Simulation summary

With DFT-r2SCAN, we obtain for a nickel dopant on a calcium site in pyrochlore Ta2Ca2O7 (1/8 substitution) a net spin magnetization integrated over the cell of 2 Bohr magnetons and a maximum spin magnetic moment on a single atom of 1.617 Bohr magnetons.

Calculations on the (11-20) surface of Ti2Mo3 [R-3m] (8.8 Å film) with r2SCAN+SOC yield a theoretical band gap of 0.00 eV.

With SG4, we obtain for a (11-20) film of InAu2SbBi2 (about 9 Å thick (on the ordered crystal's own axes), with Ag for the outermost In) a mean density of states in a window of roughly ±0.2 eV centred on E_F of 0.440 states/eV per atom.

With DFT-PBEsol, we obtain for Fe substituting for Co (12-fold site) in GdCo9Si2 [I41/amd] (1 in 18) an energy of substitution of -0.09 eV.